{"formula": "In4 O12 Sn3", "sg": "#1", "case": "(20-1)-oriented surface, terminated by O over O and O, from the bulk band edges", "xc": "r2SCAN meta-GGA", "valence band maximum below the vacuum level [eV]": 7.29}
{"formula": "Ag1 B1 F4", "sg": "#62", "case": "(100)-oriented surface, terminated by F over Ag, from the bulk band edges", "xc": "HSE06 hybrid DFT", "valence band maximum below the vacuum level [eV]": 8.33}
{"formula": "KNiGa2(PO4)3·2H2O", "sg": "#15", "case": "(20-1)-oriented surface, terminated by O over O, O and O, from the bulk band edges", "xc": "HSE06 hybrid DFT", "valence band maximum below the vacuum level [eV]": 8.69}
{"formula": "Al1 C1 Cl4 Cu1 O1", "sg": "#2", "case": "(011)-oriented surface, terminated by O (out of OCl) over C, Cl (out of OCl) and Cu, from the bulk band edges", "xc": "HSE06 hybrid DFT", "valence band maximum below the vacuum level [eV]": 7.60}
{"formula": "F6 Pd1 Sr1 Zn1", "sg": "#149", "case": "(0001)-oriented surface, terminated by half a layer of ZnPd over 3 F, from the bulk band edges", "xc": "r2SCAN meta-GGA", "valence band maximum below the vacuum level [eV]": 6.83}
{"formula": "Al2 Sn1 Te1", "sg": "#122", "case": "(101)-oriented surface, terminated by half a layer of Al over Te, from the bulk band edges", "xc": "r²SCAN+rVV10", "valence band maximum below the vacuum level [eV]": 5.11}
{"formula": "vacancy-ordered double perovskite Cs2TeBr6", "sg": "#225", "case": "(110)-oriented surface, terminated by half a layer of Br over Cs2TeBr2, from the bulk band edges", "xc": "r²SCAN+rVV10", "valence band maximum below the vacuum level [eV]": 6.47}
{"formula": "Ba3 P2", "sg": "#206", "case": "(332)-oriented surface, terminated by 2 Ba (out of Ba5P2) over Ba, half a layer of P, Ba, 2 P and Ba, from the bulk band edges", "xc": "r²SCAN+rVV10", "valence band maximum below the vacuum level [eV]": 2.76}
{"formula": "Rb2 S3", "sg": "#36", "case": "(010)-oriented surface, terminated by Rb over Rb and 2 S, from the bulk band edges", "xc": "r²SCAN+rVV10", "valence band maximum below the vacuum level [eV]": 3.05}
{"formula": "Ba2 F1 La3 O12 Si3", "sg": "#176", "case": "(10-11)-oriented surface, terminated by half a layer of O over half a layer of La, O, half a layer of O and Si, from the bulk band edges", "xc": "r2SCAN meta-GGA", "valence band maximum below the vacuum level [eV]": 5.67}
{"formula": "Ag1 C3 N3 Rb2 S3", "sg": "#14", "case": "(010)-oriented surface, terminated by Rb over N, from the bulk band edges", "xc": "HSE06 hybrid DFT", "valence band maximum below the vacuum level [eV]": 5.70}
{"formula": "C14H14Cl2N4Zn", "sg": "P21", "case": "(100) surface, ending in H (out of CH2) over H (out of NH), H, half a plane of C, C, N (out of NH), Cl, CH (out of CH2) and CH3, from the bulk band edges", "xc": "r²SCAN+rVV10", "valence band maximum below the vacuum level [eV]": 5.88}
{"formula": "C2H7N4NaO2", "sg": "#62", "case": "(011)-oriented surface, terminated by H over H3N, from the bulk band edges", "xc": "r²SCAN+rVV10", "valence band maximum below the vacuum level [eV]": 6.40}
{"formula": "B2 In1 O6 Sc1", "sg": "#148", "case": "(10-14)-oriented surface, terminated by half a layer of O over half a layer of O and ScInB2O2, from the bulk band edges", "xc": "r2SCAN meta-GGA", "valence band maximum below the vacuum level [eV]": 7.57}
{"formula": "Cu1 Lu1 O2", "sg": "#194", "case": "(10-10)-oriented surface, terminated by CuO2 over 2 Lu, from the bulk band edges", "xc": "r2SCAN meta-GGA", "valence band maximum below the vacuum level [eV]": 5.16}
{"formula": "Sc2O2(SeO3)", "sg": "P21/c", "case": "(100) surface, ending in O over Se, from the bulk band edges", "xc": "r2SCAN meta-GGA", "valence band maximum below the vacuum level [eV]": 6.88}